Calculated properties

DFT-PBE predicts that LiNi2F5 (P-1) has a density of 4.07 g/cm³, an energy above competing phases of 22 meV/atom and a cohesive energy of 4.11 eV/atom. DFT-r2SCAN predicts that Li$_{2}$MnScO$_{4}$ (P$\bar{1}$) has a density of 3.92 g/cm³, an energy above competing phases of 119 meV/atom and a cohesive energy of 5.32 eV/atom. r2SCAN+rVV10 predicts that Ba2AuBi (Fm-3m) has a density of 7.97 g/cm³ and a cohesive energy of 3.73 eV/atom. DFT-r2SCAN gives Hf$_{6}$NiTe$_{2}$ (P$\bar{6}$2m) a density of 12.53 g/cm³, a cohesive energy of 5.77 eV/atom and a states at Fermi level of 0.439 per eV per atom. DFT-r2SCAN gives CaPd$_{5}$ (P6/mmm) a density of 8.85 g/cm³, an energy above competing phases of 8 meV/atom, a cohesive energy of 4.14 eV/atom and a states at Fermi level of 0.89 per eV per atom. r2SCAN+rVV10 gives Cs$_{2}$SbCl$_{6}$ (Fm$\bar{3}$m) a density of 3.66 g/cm³, an energy above competing phases of -23 meV/atom, a cohesive energy of 3.06 eV/atom and a states at Fermi level of 0.47 per eV per atom. DFT-r2SCAN predicts that Y3Pt5Al6 (P-3m1) has a density of 8.66 g/cm³, an energy above competing phases of 227 meV/atom, a cohesive energy of 5.42 eV/atom and a states at Fermi level of 0.53 per eV per atom. DFT-r2SCAN gives BaFeO$_{2}$F (Imma) a density of 6.06 g/cm³, an energy above competing phases of 44 meV/atom and a cohesive energy of 5.37 eV/atom. DFT-r2SCAN gives PtRh2O4 (R-3m) a density of 9.35 g/cm³, an energy above competing phases of 102 meV/atom, a cohesive energy of 4.71 eV/atom and a states at Fermi level of 0.57 per eV per atom. r2SCAN+U predicts that CoF$_{3}$ (P4$_{2}$/mnm) has a density of 4.02 g/cm³. Experimentally, CoF3 (phase not stated) has a density of 3.88 g/cm³ (hexagonal crystals). DFT-r2SCAN predicts that RbBiO$_{3}$ (R$\bar{3}$) has a density of 6.19 g/cm³ and a cohesive energy of 3.57 eV/atom. DFT-PBE gives Ca$_{2}$MnSbO$_{6}$ (P2$_{1}$/c) a density of 4.90 g/cm³, an energy above competing phases of 38 meV/atom, a cohesive energy of 5.08 eV/atom and a states at Fermi level of 0.16 per eV per atom. DFT-PBE predicts that Zr$_{3}$TiNi$_{2}$ (Fmm2) has a density of 6.91 g/cm³, a cohesive energy of 5.86 eV/atom and a states at Fermi level of 1.13 per eV per atom. r2SCAN+D4 gives YI$_{3}$ (R$\bar{3}$) a density of 4.48 g/cm³ and an energy above competing phases of -217 meV/atom. Experimentally, it has a density of 4.62 g/cm³ (trigonal). DFT-PBE gives K2HfCl6 (P4/mnc) a density of 2.84 g/cm³, an energy above competing phases of -77 meV/atom and a cohesive energy of 3.86 eV/atom. DFT-PBE predicts that Ti$_{2}$H$_{3}$ (P$\bar{4}$m2) has a density of 3.91 g/cm³, an energy above competing phases of 10 meV/atom, a cohesive energy of 3.91 eV/atom and a states at Fermi level of 0.42 per eV per atom.